Simulation summary

crystal, space group, system, theory, remark, result
surface decomposition of CH2C* to CHC* + H* on the Al termination of θ-CuAl2(001), -, -, harmonic transition-state theory on rev-vdW-DF2, this method missed its lab check on barriers, log10 of the forward rate constant in s⁻¹ (200 °C) -0.3; log10 of the forward rate constant in s⁻¹ (300 °C) 2.0; log10 of the forward rate constant in s⁻¹ (400 °C) 3.7
"Hf0.5Zr0.5O2:Y,Ge (P21/c monoclinic), Y on 6.25% and Ge on 3.12% of cation sites, compensating vacancies on 1.56% of O sites", -, "stress-free, one quasi-random Zr15Hf14Y2GeO63 cell", DFT-LDA, not checked against measurements, computed band gap (counting any defect levels) 3.56 eV
Co(Me-amd)2 adsorbed on Co/Si-terminated CoSi(100), -, "Me-amd: N,N'-dimethylacetamidinate", RPBE//rev-vdW-DF2, the same calculation in rev-vdW-DF2 missed its lab check on binding energies, harmonic free energy of adsorption at 10 Pa (200 °C) -0.45 eV; harmonic free energy of adsorption at 10 Pa (300 °C) -0.06 eV; harmonic free energy of adsorption at 10 Pa (400 °C) 0.33 eV
bare Ru(0001) surface, -, "C atom (bonded to 3 H and C; C-C 1.50 Å; one of 3 alike) of intact adsorbed Si(OEt)4, coverage 0.99 per nm²", r²SCAN on r²SCAN+rVV10 geometries, -, Bader charge of C (ground state) 0.01 e; range of the initial-state C 1s shifts over the like atoms (highest less lowest) 0.12 eV
hexagonal Ru3LuB2, "P6/mmm, #191", r2SCAN structure, r²SCAN+SOC + Boltzmann transport with a constant mean free path, the same calculation in r2SCAN missed its lab check, ordinary weak-field Hall coefficient at 295 K (negative if electron-like) (field along a) 0.086 ×10⁻¹⁰ m³/C; ordinary weak-field Hall coefficient at 295 K (negative if electron-like) (field along c) 1.24 ×10⁻¹⁰ m³/C; ordinary weak-field Hall coefficient at 295 K (negative if electron-like) (averaged over directions) 0.472 ×10⁻¹⁰ m³/C
bare Mo(110) surface, -, "C atom (bonded to H and 2 C, and to Mo of the surface; C-C 1.43 to 1.45 Å, C-surface Mo 2.58 Å; one of 2 alike) of intact adsorbed benzotriazole, coverage 0.89 per nm²", PBEsol ΔSCF on r²SCAN+rVV10 geometries, "its lab check passed, but had no case like this", "core-level C 1s binding energy (from the Fermi level, calibrated to one measured line) 284.74 eV"
gas-phase reaction SnH3(NiPr2) → SnH3 + NiPr2, -, -, ωB97M-V//PBE0-D3(BJ), not checked against measurements, bond dissociation enthalpy at 298 K 245.3 kJ/mol; Gibbs energy of reaction at 298 K and 1 bar 193 kJ/mol; Gibbs energy of reaction at 500 K and 1 bar 156 kJ/mol; Gibbs energy of reaction at 700 K and 1 bar 121 kJ/mol
Al-doped polar orthorhombic Hf0.5Zr0.5O2 (Pca2₁) with Al on 6.25% of cation sites and charge-compensating vacancies on 1.56% of O sites, -, "stress-free, one quasi-random Hf15Zr15Al2O63 cell", DFT-LDA, not checked against measurements, Hill bulk modulus 215 GPa; Hill shear modulus 93 GPa
pristine m-HfO2(001), -, "ordered monolayer of the thiol C10H5F17S (R-SH → RS* + H*, R = 1H,1H,2H,2H-perfluorodecyl, H* on a surface anion), 3.79 molecules per nm², 1 per cell", rev-vdW-DF2, this kind of calculation missed its lab check, "monolayer thickness (from the uncoated surface's top atom to the molecules', not counting H) 13.8 Å"
α-quartz SiO2, "P3221, #154", "Cu–C defect pair (Cu_i–C_Si), charge 0, spin 1/2, about C2 symmetry, nucleus: O with 1 Si at 1.58 Å and 1 Cu at 1.78 Å, 1.78 Å from the atom with the most spin, mean of 2 alike", PBEsol on HSE06 geometries, -, isotropic ¹⁷O hyperfine coupling a -23.0 MHz; axial ¹⁷O hyperfine coupling b (A∥ = a + 2b) -16.3 MHz; quadrupole coupling eQVzz/h of ¹⁷O -3.69 MHz; net spin on the atom (in its Voronoi cell) 0.096 electrons
"OH/H-terminated Si(100)-(2×1) (one of each per dimer, all OH on the same side of the dimer row)", -, "F atom (bonded to Si of the surface; one of 2 alike) of reacted SF6 (split into F4S (with no bond to the surface) and 2 × F (on Si)), coverage 0.85 per nm²", HSE06 ΔSCF on r²SCAN+rVV10 geometries, "its lab check passed, but had no case like this; other products may be lower", "core-level F 1s binding energy (from the vacuum level of the adsorbate-free surface, calibrated to one measured line) 690.10 eV"
an extra V atom in amorphous Ru50Ta50, -, "relaxed from the largest voids, mean over sites", r²SCAN, a learned potential made the glass, Bader charge of V (at rest) 0.74 e; Bader volume of V (at rest) 10.8 Å³; magnetic moment of V (at rest) 0.4 μB; distance from V to its nearest atom (at rest) 2.33 Å